At the DFT-HSE06 level, the (100) Pb2HfRuO6 surface (No. 87) (8.5 Å thick layer) shows an electron affinity (EA) of 4.01 eV.

According to DFT-r2SCAN, the (010) ZrTiTe3 surface (No. 11) (7.6 Å thick layer) has an electron affinity (EA) of 4.58 eV.